Simulation summary

Q: What does r²SCAN+D4 give for LaS3 (Cmcm)?
A: The net spin moment is 0.00 Bohr magnetons per atom.

Q: What does r²SCAN give for the Nb2Cu3O8(001) surface (P-1) (slab: large)?
A: The F adsorption energy (r2SCAN) is 0.717 eV.

Task: estimate the HSE06+D3 result for SnGa2Br6 (R3).
Answer: calculated VBM–CBM gap 3.16 eV

Task: estimate the r²SCAN+rVV10 result for the AlInCu2Se4(110) surface (I-4).
Answer: γ_surf 1.01 J m⁻²

Task: estimate the r²SCAN+rVV10 result for the Cu2RhTi(110) surface (P4mm).
Answer: γ_surf 1.93 J m⁻²

Q: What does DD-RSH-CAM with spin-orbit coupling give for Mg3Mo2O9 (P21/m)?
A: The calculated VBM–CBM gap is 7.75 eV.

Task: estimate the r²SCAN+rVV10 result for the perovskite dysprosium orthogallate(100) surface (remark: about 0.7 eV less on a face of like energy; 4f levels left out).
Answer: electron affinity χ from a semilocal functional 2.37 eV and ionisation energy I at the semilocal level 7.15 eV

Q: What does r²SCAN+U give for Mo8RuZr7O32 (I-42m)?
A: The modulus of rigidity (G) is 146 GPa and the Young's modulus E is 372 GPa.

Q: What does r²SCAN+rVV10, without spin-orbit coupling, at 300 K give for ScPS4 (scandium thiophosphate) (P-1)?
A: The DOS effective mass of electrons mde is 2.16 m0 and the hole density-of-states effective mass is 2.34 m0.

Task: estimate the r²SCAN result for AgPd2Ca2 (Immm).
Answer: ρ 6.11 g/cm^3, energy relative to the most stable decomposition products -36 meV atom⁻¹, cohesive energy 3.66 eV per atom and Fermi-level density of states 0.30 per eV per atom

Q: What does r²SCAN+U+rVV10 give for MnGe2I6 (P-31m)?
A: The ρ is 5.06 g/cm^3 and the energy relative to the most stable decomposition products is 1 meV atom⁻¹.

Task: estimate the r²SCAN result for the boron interstitial in GaInO2 (R-3m) (remark: may include the filling of a band).
Answer: binding energy of a single interstitial B atom -1.16 eV

Task: estimate the r²SCAN result for the MnAg16Ge7O24(011) surface (P1) (remark: may be polar).
Answer: γ_surf 0.73 J m⁻²

Q: What does r²SCAN give for Ag8Hg3Ge4MoO16 (C2)?
A: The E_f is -0.86 eV per atom.

Task: estimate the HSE06+D3 result for P2Te3 (R-3m).
Answer: net spin moment 0.00 Bohr magnetons per atom

Task: estimate the r²SCAN result for Ba4Te3 (I-43d).
Answer: volume 40.5 Å3/atom

Task: estimate the r²SCAN result for Mg7Ag16SbO32 (I-4).
Answer: net spin moment 0.00 Bohr magnetons per atom

Task: estimate the r²SCAN result for the Tl3Dy5(10-10) surface (P6_3/mcm).
Answer: γ_surf 1.09 J m⁻²

Q: What does r²SCAN give for Cu2PtSc3 (P-3m1)?
A: The modulus of rigidity (G) is 47 GPa and the Young's modulus E is 124 GPa.

Q: What does r²SCAN+U give for TaFeMn2O6 (R3)?
A: The net spin moment is 0.00 Bohr magnetons per atom.

Task: estimate the r²SCAN result for the CeB2C(0001) surface (R-3m).
Answer: E_vac − EF 2.49 eV

Task: estimate the HSE06 result for CaPb7Ti8O24 (Pm-3m).
Answer: E_f -2.44 eV per atom

Q: What does HSE06 give for SnZrSe4 (Imm2)?
A: The calculated VBM–CBM gap is 0.89 eV.

Task: estimate the r²SCAN+rVV10 result for ScGe3 (Cmcm).
Answer: E_f -0.42 eV per atom

Q: What does r²SCAN+rVV10 give for the Sb2TeSe5(130) surface (Cmcm)?
A: The γ_surf is 0.18 J m⁻².

Task: estimate the the study of doping limits (r²SCAN+rVV10, against HSE06's band edges) result for sulvanite NbCu3Te4 (P-43m).
Answer: upper limit of the Fermi level under n-type doping, measured down from the CBM 0.011 eV and E_pin(p-type) − E_VBM -0.19 eV

Task: estimate the r²SCAN+rVV10 result for α-Bi2Pd (C2/m).
Answer: ρ 11.56 g/cm^3, energy relative to the most stable decomposition products 8 meV atom⁻¹, cohesive energy 3.39 eV per atom and Fermi-level density of states 0.36 per eV per atom
As measured, it has a density of 11.5 g/cm³ (froodite, synthetic, measured).

Task: estimate the r²SCAN+U result for Li4Mn3O7 (P-1).
Answer: modulus of rigidity (G) 71 GPa and Young's modulus E 176 GPa

Task: estimate the r²SCAN+rVV10, against HSE06's band edges result for Ge on P's site in Mg3P2 (Ia-3).
Answer: depth of the defect's deepest level from the nearer band edge 1.09 eV, ionisation energy ΔED of the germanium donor 1.65 eV and Ge acceptor level above the valence band maximum 1.14 eV

Q: What does r²SCAN+rVV10 give for C3S8 (P-1)?
A: The ρ is 2.17 g/cm^3, the energy relative to the most stable decomposition products is 226 meV atom⁻¹ and the cohesive energy is 4.11 eV per atom.

Task: estimate the PBEsol result for Co in dilute solid solution in TiHfC2 (R-3m).
Answer: E_sol(Co) 1.70 eV, Co solution enthalpy at saturation 1.74 eV and V(cell with one Co solute) − V(pristine cell) 8.2 Å³

Q: What does r²SCAN give for the (01-15) surface of Tl2Hf5N3 (R-3m)?
A: The E_vac − EF is 3.56 eV.